First-principles data

Compound & Space group & Functional & Result \\
\hline
monoclinic Cs7Fe2O8 & P2_1/c & r²SCAN+U & me* (DOS) 8.1 m0; effective density of states in the conduction band at room temperature 5.8e+20 cm⁻³; E(next same-spin CB) − E(lowest CB) 0.00 eV; energy distance to the bottom of the conduction band of opposite spin 1.30 eV; hole effective mass 25 m0; effective hole mass for density of states calculations 7.2 m0 \\
rhombohedral RbTaF6 & R-3 & DFT-r2SCAN & me* (DOS) 21 m0; effective density of states in the conduction band at room temperature 2.4e+21 cm⁻³; splitting between the lowest and second-lowest conduction bands 0.00 eV; hole effective mass 26 m0; effective hole mass for density of states calculations 33 m0; effective density of states in the valence band at room temperature 4.7e+21 cm⁻³ \\
hexagonal La3AuSnSe7 & P6_3 & r²SCAN+rVV10 & electron effective mass in the ab plane 1.0 m0; electron effective mass along c 0.58 m0 \\
Sc4AuC2Bi & P-6m2 & DFT-r2SCAN & electric field gradient Vzz at C 0.59 ×10²¹ V/m²; EFG asymmetry (C) 0.00; electric field gradient Vzz at Bi -81.0 ×10²¹ V/m²; EFG asymmetry (Bi) 0.00; magnitude of the Bi quadrupole coupling constant 826 MHz; highest zero-field quadrupole resonance frequency of the Bi nuclei 138 MHz \\
tetragonal Y2Pd3AuSn4 & P-4m2 & DFT-r2SCAN & mean atomic volume 21.9 Å³/atom \\
tetragonal MgCrSe2 & P4/mmm & DFT-r2SCAN & plasma frequency ωp 3.43 eV; vF,rms 6.68 ×10⁵ m/s; ρ0 × λ 28.2 ×10⁻¹⁶ Ω m²; ωp,min 3.43 eV; largest principal value of ωp 3.44 eV; electrical resistivity times electron mean free path (ρ·λ) for transport along the best axis 28.2 ×10⁻¹⁶ Ω m² \\
Au2PdAl & Fmmm & DFT-r2SCAN & average Au Bader charge -0.71 e; average Pd Bader charge -0.54 e; average Al Bader charge 1.95 e \\
hexagonal YFe & P6_3/mmc & r²SCAN+rVV10 & DOS at EF 0.79 per eV per atom \\
rhombohedral Ir4ZnAl3 & R-3m & DFT-r2SCAN & formation energy from the elements -0.89 eV/atom \\
InGa2Sn & Cmcm & DFT-r2SCAN & ρλ along the worst axis 12.0 ×10⁻¹⁶ Ω m² \\
rhombohedral Rb4La3PaTe8 & R-3m & r²SCAN+rVV10 & Pa 5f orbital occupancy per atom 2.0; protactinium 5f band centre (filled states only, Fermi level at zero) -0.69 eV; Te 5s orbital occupancy per atom 1.7; tellurium 5s band centre (filled states only, Fermi level at zero) -11.57 eV; Te 5p orbital occupancy per atom 4.7; tellurium 5p band centre (filled states only, Fermi level at zero) -3.22 eV \\
Sc5TaIr6 & Immm & DFT-r2SCAN & CIELAB lightness L* 74; CIELAB a* 5; CIELAB b* 6; chroma in the CIE L*a*b* colour space 7 \\